Calculations on orthorhombic BiHgRbTe3 [Cmcm, no. 63] with r²SCAN+rVV10 yield a field gradient Vzz (Rb) of 0.49 ×10²¹ V/m², a field gradient's asymmetry (Rb) of 0.85, a quadrupole coupling size (Rb) of 1.57 MHz, a highest NQR line (Rb) of 0.877 MHz, a field gradient Vzz (Bi) of 14.8 ×10²¹ V/m² and a field gradient's asymmetry (Bi) of 0.15.

Calculations on monoclinic B2Ni5 [C2/c, no. 15] with r2SCAN yield a unscreened plasma energy of free electrons of 3.40 eV, a least unscreened plasma energy over polarisations of 3.08 eV, a lowest plasmon of 21.64 eV, a plasmonic quality −ε1/ε2 at 633 nm of 0.42, a sunlight absorbed by an opaque piece of 38 % and a daylight through a 10 nm film of 31 %.